a-Si3N4 surface bearing 4.3 NH2 groups and 4.3 NH groups per nm², reaction N-H* + RuCp2 → N-Ru(C5H5)* + CpH (RuCp2 = bis(cyclopentadienyl)ruthenium) at a full inhibitor layer of butanal (bound by butanal → C4H8O*; 0.9 per nm²), 1.16 nm² supercell; r2SCAN+rVV10 (remark: one patch of a glass that a learned potential made; the slab has a lower form); TS bond length of the reacting H–C pair 1.28 Å; TS bond length of the reacting Ru–N pair 2.15 Å; TS bond length of the reacting N–H pair 1.42 Å; d(Ru–C)_TS, shortest of 5 reacting pairs 2.16 Å; transition-state Ru···C separation, maximum of 5 reacting pairs 2.96 Å
Cu2O(100) with 5.6 bridging OH/nm² (model of native copper oxide), reaction O-H* + Ru(tmm)(CO)3 → O-Ru(CO)3(tmm·H)* (Ru(tmm)(CO)3 = tricarbonyl(trimethylenemethane)ruthenium) at a full inhibitor layer of (dimethylamino)trimethylsilane (bound by SiMe3(NMe2) + H* → SiC3H9* + C2H7N; 2.8 per nm²), less one molecule per cell,, 1.43 nm² supercell; r2SCAN+rVV10; TS bond length of the reacting H–C pair 1.43 Å; TS bond length of the reacting Ru–O pair 2.26 Å; TS bond length of the reacting O–H pair 1.17 Å; TS bond length of the reacting Ru–C pair 3.21 Å
amorphous HfO2 with 6.7 OH per nm², reaction O-H* + Ru(EtCp)2 → O-Ru(EtCp)* + EtCpH (Ru(EtCp)2 = bis(ethylcyclopentadienyl)ruthenium) at a full inhibitor layer of acetylacetone (enol) (bound by Hacac + OH* → C5H7O2* + H2O; 3.3 per nm²), 1.19 nm² cell; r2SCAN+rVV10 (remark: a surface atom is drawn up, over an unknown barrier; an unconfirmed saddle; one patch of a glass that a learned potential made); TS bond length of the reacting H–C pair 1.31 Å; TS bond length of the reacting Ru–O pair 2.06 Å; TS bond length of the reacting O–H pair 1.33 Å; d(Ru–C)_TS, shortest of 5 reacting pairs 2.20 Å; transition-state Ru···C separation, maximum of 5 reacting pairs 3.26 Å
a-SiO2 (4.1 OH/nm²), reaction O-H* + Ru(cymene)(chd) → O-Ru(chd)(cymene·H)* (Ru(cymene)(chd) = (1,3-cyclohexadiene)(p-cymene)ruthenium) at a full inhibitor layer of acetic acid (bound by AcOH + OH* → C2H3O2* + H2O; 3.4 per nm²), 1.45 nm² supercell; r2SCAN+rVV10 (remark: an unconfirmed saddle; one patch of a glass that a learned potential made; the slab has a lower form); TS bond length of the reacting H–C pair 1.42 Å; TS bond length of the reacting Ru–O pair 2.49 Å; TS bond length of the reacting O–H pair 1.34 Å; TS bond length of the reacting Ru–C pair 2.21 Å
Ru (0001), bare, reaction [C5H6O2]H* + Ru(EtCp)(dmpd) → [C5H6O2]Ru(EtCp)* + Hdmpd (Ru(EtCp)(dmpd) = (2,4-dimethylpentadienyl)(ethylcyclopentadienyl)ruthenium) at a full inhibitor layer of acetylacetone (enol) (bound by Hacac → C5H7O2* + ½ H2; 2.5 per nm²), 1.57 nm² supercell; r2SCAN+rVV10; TS bond length of the reacting H–C pair 1.49 Å; TS bond length of the reacting Ru–O pair 2.23 Å; TS bond length of the reacting O–H pair 1.15 Å; d(Ru–C)_TS, shortest of 5 reacting pairs 2.14 Å; transition-state Ru···C separation, maximum of 5 reacting pairs 3.51 Å
hydroxylated m-ZrO2(-111) slab carrying 4.5 bridging OH per nm², reaction [C4H10O3P]H* + Ru(EtCp)2 → [C4H10O3P]Ru(EtCp)* + EtCpH (Ru(EtCp)2 = bis(ethylcyclopentadienyl)ruthenium) at a full inhibitor layer of butylphosphonic acid (bound by BuPO3H2 + OH* → PC4H10O3* + H2O; 4.5 per nm²), 1.33 nm² supercell; r2SCAN+rVV10 (remark: the reference layer relaxed to a lower form); TS bond length of the reacting H–C pair 1.37 Å; TS bond length of the reacting Ru–O pair 2.33 Å; TS bond length of the reacting O–H pair 1.22 Å; d(Ru–C)_TS, shortest of 5 reacting pairs 2.20 Å; transition-state Ru···C separation, maximum of 5 reacting pairs 2.85 Å
a-Al2O3 (7.2 OH/nm²), reaction O-H* + Mo(MeCp)(CO)2(NO) → O-Mo(CO)2(NO)* + MeCpH (Mo(MeCp)(CO)2(NO) = dicarbonyl(methylcyclopentadienyl)(nitrosyl)molybdenum) at a full inhibitor layer of bis(dimethylamino)dimethylsilane (bound by SiMe2(NMe2)2 + H* → SiC4H12N* + C2H7N; 1.8 per nm²), 1.11 nm² supercell; r2SCAN+rVV10 (remark: an unconfirmed saddle; one patch of a glass that a learned potential made; the slab has a lower form); TS bond length of the reacting H–C pair 1.22 Å; TS bond length of the reacting Mo–O pair 2.10 Å; TS bond length of the reacting O–H pair 1.44 Å; d(Mo–C)_TS, shortest of 5 reacting pairs 2.43 Å; transition-state Mo···C separation, maximum of 5 reacting pairs 3.04 Å
a-Si2N2O with NH2, OH and NH surface densities of 1.7, 3.4 and 3.4 nm⁻², reaction O-H* + Ru(tmm)(CO)3 → O-Ru(CO)3(tmm·H)* (Ru(tmm)(CO)3 = tricarbonyl(trimethylenemethane)ruthenium) at a full inhibitor layer of (dimethylamino)trimethylsilane (bound by SiMe3(NMe2) + H* → SiC3H9* + C2H7N; 2.5 per nm²), less one molecule per cell,, 1.18 nm² supercell; r2SCAN+rVV10 (remark: one patch of a glass that a learned potential made; the slab has a lower form); TS bond length of the reacting H–C pair 1.27 Å; TS bond length of the reacting Ru–O pair 2.87 Å; TS bond length of the reacting O–H pair 1.46 Å; TS bond length of the reacting Ru–C pair 2.47 Å
a-TiO2 (4.1 OH/nm²), reaction [C6H5N]H* + Ru(EtCp)2 → [C6H5N]Ru(EtCp)* + EtCpH (Ru(EtCp)2 = bis(ethylcyclopentadienyl)ruthenium) at a full inhibitor layer of aniline (bound by aniline + OH* → C6H6N* + H2O; 2.7 per nm²), 1.46 nm² supercell; r2SCAN+rVV10 (remark: an unconfirmed saddle; one patch of a glass that a learned potential made); TS bond length of the reacting H–C pair 1.39 Å; TS bond length of the reacting Ru–N pair 2.10 Å; TS bond length of the reacting N–H pair 1.35 Å; d(Ru–C)_TS, shortest of 5 reacting pairs 2.18 Å; transition-state Ru···C separation, maximum of 5 reacting pairs 3.04 Å
Co (0001), bare, reaction [C6H5N]H* + Ru(EtCp)2 → [C6H5N]Ru(EtCp)* + EtCpH (Ru(EtCp)2 = bis(ethylcyclopentadienyl)ruthenium) at a full inhibitor layer of aniline (bound by aniline → C6H6N* + ½ H2; 2.0 per nm²), less one molecule per cell,, 1.47 nm² supercell; r2SCAN+rVV10; TS bond length of the reacting H–C pair 1.34 Å; TS bond length of the reacting Ru–N pair 2.02 Å; TS bond length of the reacting N–H pair 1.38 Å; d(Ru–C)_TS, shortest of 5 reacting pairs 2.27 Å; transition-state Ru···C separation, maximum of 5 reacting pairs 3.45 Å
amorphous WO3 with 4.1 OH/nm² (model of the native oxide on W), reaction O-H* + Ru(tmm)(CO)3 → O-Ru(CO)3(tmm·H)* (Ru(tmm)(CO)3 = tricarbonyl(trimethylenemethane)ruthenium) at a full inhibitor layer of trimethoxy(propyl)silane (bound by Si(nPr)(OMe)3 + H* → SiC5H13O2* + CH4O; 2.0 per nm²), less one molecule per cell,, 1.46 nm² supercell; r2SCAN+rVV10 (remark: an unconfirmed saddle; one patch of a glass that a learned potential made); TS bond length of the reacting H–C pair 1.40 Å; TS bond length of the reacting Ru–O pair 3.35 Å; TS bond length of the reacting O–H pair 1.33 Å; TS bond length of the reacting Ru–C pair 2.34 Å
W (110), bare, reaction [C6H5N]H* + HfCp2Me2 → [C6H5N]Hf(C5H5)2Me* + CH4 (HfCp2Me2 = bis(cyclopentadienyl)dimethylhafnium) at a full inhibitor layer of aniline (bound by aniline → C6H6N* + ½ H2; 2.0 per nm²), 1.48 nm² supercell; r2SCAN+rVV10; TS bond length of the reacting H–C pair 1.45 Å; TS bond length of the reacting Hf–N pair 2.37 Å; TS bond length of the reacting N–H pair 1.29 Å; TS bond length of the reacting Hf–C pair 2.66 Å